First-principles data

Task: estimate the PBEsol on HSE06 geometries result for Mg on Hf's site next to a vacancy of O in HfO2 (Pca21) (charge -1, spin 1/2, on the O site with 3 Hf at a mean 2.10 Å, about C1 symmetry, nucleus: O with 2 Hf at 2.00 to 2.08 Å and 1 Mg at 2.12 Å, 3.18 Å from the atom with the most spin) (remark: the electron may be partly the host's own).
Answer: isotropic ¹⁷O hyperfine coupling a -22.0 MHz, axial ¹⁷O hyperfine coupling b (A∥ = a + 2b) -2.71 MHz and net spin on the atom (in its Voronoi cell) 0.039 electrons

Q: What does HSE give for a $\mathrm{Nb_{Zr}}$-$\mathrm{Sc_{Zr}}$ pair in monoclinic zirconia (P2$_{1}$/c, No. 14) (charge +1, spin 1/2, about C1 symmetry, nucleus: O with 2 Zr at 2.05 Å and 1 Sc at 2.14 Å, 2.7 Å from the atom with the most spin) (remark: a lower, rearranged state exists)?
A: The isotropic ¹⁷O hyperfine coupling a is -6.95 MHz, the axial ¹⁷O hyperfine coupling b (A∥ = a + 2b) is -7.65 MHz, the quadrupole coupling eQVzz/h of ¹⁷O is 0.90 MHz, the field-gradient asymmetry η is 0.49, the net spin on the atom (in its Voronoi cell) is 0.043 electrons and the net s spin on the atom (in its PAW sphere) is 0.001 electrons.